Calculated properties

4H-SiC, gallium replacing silicon adjacent to gallium replacing silicon, 4H polytype, charge -1, spin 1/2, on the hexagonal site of Si and the hexagonal site of Si, about Cs symmetry, nucleus: Si with 4 C at 1.83 to 1.89 Å, 1.83 Å from the atom with the most spin / DD-PBE0 on HSE06 geometries / net spin on the atom (in its Voronoi cell): 0.003 electrons